Calculated properties

DFT-r2SCAN gives a P-on-Te substitution in Na3TeH [P63/mmc, hexagonal] (1-in-6 replacement) a net spin magnetic moment per cell of 1 Bohr magnetons and a max. atomic spin moment ms of 0.317 Bohr magnetons. DFT-r2SCAN predicts that a Zr-on-Ti substitution (12-fold site) in Ga2Ti6P [P-62m, hexagonal] (1-in-18 replacement) has an electronic DOS in a window of about ±0.4 eV centered on the Fermi energy of 0.867 states/eV per atom. DFT-HSE06 gives Sc2Se2Te [Immm] a bulk modulus of 46 GPa. DD-RSH-CAM gives a Te-on-I substitution in AgRbI2 [I-4m2, tetragonal] (1-in-18 replacement) (remark: doubtful) a calculated widest DOS gap near the Fermi level EF of 2.377 eV. PET-OMat-S (machine-learned potential) gives Al substituting for Si (3-fold site) in Sc2FeSi2 [C2/m] (1 in 12) a substitutional energy of 1.2 eV. vdW-DF2 gives Ag substituting for Ru in La2RuCo3 [P63/mmc] (1 in 6) a substitutional energy of 0.7 eV. DFT-PBEsol gives a (100)-oriented Co2Ge surface [Pnma, orthorhombic] (4.9 Å thick film) a work function of 4.5 eV. DFT-HSE06 predicts that a (11-20)-oriented Al4CuNi2 surface [R-3m, rhombohedral] (10.1 Å thick film) has a work function of 4.7 eV. DFT (LDA) predicts that Rh5RuMoTa [Amm2, orthorhombic] has a calculated bandgap energy of 0.0 eV. DFT-r2SCAN gives a neutral B vacancy in CaLaPt2Ni6B2 [P6/mmm] (36-atom cell, from the pure elements) a formation enthalpy of 2.3 eV. optB88-vdW predicts that a (001)-oriented AlY2 surface [Pnma, orthorhombic] (9.4 Å thick film) has a work function of 3.0 eV. r²SCAN+rVV10 gives a neutral Se interstitial in Cs2MnSe2 [Ibam] (30-atom cell) (remark: not the ground state) a net spin magnetic moment per cell of 30 Bohr magnetons and a max. atomic spin moment ms of 4.436 Bohr magnetons. DFT-HSE06 gives the (010) surface of In4AlP2As3 [Cm] (8.4 Å film) an average nearest-neighbor distance of 2.498 Å, a slab thickness d between the centres of the outermost atoms of 7.088 Å and a shortest interatomic contact of 2.322 Å. DFT (LDA) gives a (110)-oriented MoVNb2 surface [Fm-3m, cubic] (11.2 Å thick film) (remark: doubtful: it includes the strain energy of another functional's geometry) a surface energy γ of 2.7 J/m2. PBEsol+DMFT predicts that a (001)-oriented Nb2Ta5 surface [I4/mmm, tetragonal] (11.5 Å thick film) has a maximum PM-phase persistent d-shell moment of 0.201 Bohr magnetons, a maximum equal-time d-shell moment of 1.814 Bohr magnetons and a quasiparticle mass renormalisation of 1.068. TASK predicts that a (001)-oriented Au6RhZr2 surface [C2/m, monoclinic] (12.5 Å thick film) has a calculated bandgap energy of 0.0 eV. r²SCAN+SOC gives Al4Ru5Ti [P4/mmm, tetragonal] an electronic DOS in a window of about ±0.4 eV centered on the Fermi energy of 0.635 states/eV per atom. DFT-HSE06 predicts that TlRbI2 [R-3m, rhombohedral] has a calculated bandgap energy of 3.9 eV. DFT-PBEsol gives a thin film exposing the (11-20) face of Ni2TaP2 (roughly 15 angstroms thick, using the ordered phase's crystallographic axes, outermost nickel atoms replaced by ruthenium) an average nearest-neighbor distance of 2.247 Å, a thickness d from the bottommost to the topmost atom of 13.11 Å and a substituent–host nearest-neighbor distance in the film of 2.212 Å. DFT-HSE06 predicts that a Mg-on-vanadium substitution in VTiO3 [R3c, rhombohedral] (1-in-8 replacement) has a calculated widest DOS gap near the Fermi level EF of 1.020 eV, a calculated energy separation between the highest filled and lowest empty states of 1.020 eV, a net spin magnetic moment per cell of 3 Bohr magnetons and a max. atomic spin moment ms of 2.324 Bohr magnetons. DFT-PBEsol gives neutral antisite Sn on the Ti sublattice (site 3 of 3) in SnGa2Ti5 [Fmmm, orthorhombic] (supercell of 32 atoms) an electronic DOS in a window of about ±0.4 eV centered on the Fermi energy of 1.134 states/eV per atom. rVV10 gives Ta2HfTe6 [C2/m, monoclinic] a volume of 29 Å^3/atom. DFT (LDA) gives Mo2Ta2SSe6I [Cm, monoclinic] (middle one of the dopant pairs) (remark: doubtful: the average over energy may be far from the value at the Fermi level itself, and can even change the other way) an electronic DOS in a window of about ±0.4 eV centered on the Fermi energy of 0.376 states/eV per atom. r²SCAN+SOC predicts that neutral antisite Au on the Ta sublattice in Au4Ta [C2/m, monoclinic] (gold-rich, 30 atoms/cell) (remark: doubtful: it includes the strain energy of another functional's geometry) has a formation enthalpy of -0.4 eV. AM05 gives Ga2ZnMg5 [P63/mmc, hexagonal] an electronic DOS in a window of about ±0.4 eV centered on the Fermi energy of 0.288 states/eV per atom. DFT-r2SCAN gives GaNiPt4 [Cmmm, orthorhombic] a net magnetic moment μ of 0.2 Bohr magnetons per atom. DFT-PBEsol gives neutral antisite Si on the Ge sublattice (next to 2 Ge and 2 Sn) in SnGe2Si4 [Imm2, orthorhombic] (28-site supercell, all Δμ = 0 relative to the elemental phases) a formation enthalpy of 0.1 eV. DFT-PBEsol gives Pd substituting for Ni (next to 6 Pr and 3 Zn) in PrNiZn [P-62m] (16.7% Pd) a unit-cell edge length a of 6.789 Å, a lattice parameter c of 3.994 Å, a ⟨d⟩ from the doped site to its 9 NNs of 2.847 Å and a relative change in mean atomic volume of 2.353 %. DFT-HSE06 predicts that a neutral Y-site vacancy in ScYSb2 [P-3m1, trigonal] (36-site supercell, all Δμ = 0 relative to the elemental phases) (remark: doubtful: it includes the strain energy of another functional's geometry) has a formation enthalpy of 4.9 eV. DFT (LDA) gives neutral antisite Se on the S sublattice in AlPSSe3 [P1, triclinic] (supercell of 36 atoms) a calculated widest DOS gap near the Fermi level EF of 1.383 eV and a calculated energy separation between the highest filled and lowest empty states of 1.383 eV. DFT-PBEsol predicts that a (100)-oriented Ag2MgGeTe4 surface [I-42m, tetragonal] (15.8 Å thick film) has an ionization potential (IP) of 5.5 eV. r²SCAN+D3(BJ)-ATM predicts that the (100) surface of Cd2SnGeAs4 [I-42m] (14.7 Å film) has an EA of 4.9 eV.